Crystal; Symmetry; System; Theory; DFT-RPBE adsorption energy E_ad of molecularly adsorbed H₂S [eV]
NiRuGa₂; P4/mmm; (111) surface; RPBE; -0.46
La2Pd4GaGe3; P-4m2; (112) surface; RPBE; -0.33
Pd₄Au₃Zn; P4/mmm; (110) surface; RPBE; -0.41
Pd₅SnSi; P4/mmm; (001) surface; RPBE; -0.26